A surface Ni atom (bonded to 5 Si, and to C and Al of the adsorbate; 0.2 Å above the adsorbate-free surface's top heavy atom) beside intact adsorbed AlMe3 on clean NiSi(010) surface (indexed in Pnma with b as the shortest axis) (coverage 0.89 per nm²) was studied in RPBE ΔSCF on r²SCAN+rVV10 geometries (remark: its lab check passed, but had no case like this; the thin slab distorts; the surface is metastable, as it has a lower form; at best metastable, as a reacted form is lower), where its ΔEB(Ni 2p3/2) relative to the substrate line equals -0.71 eV.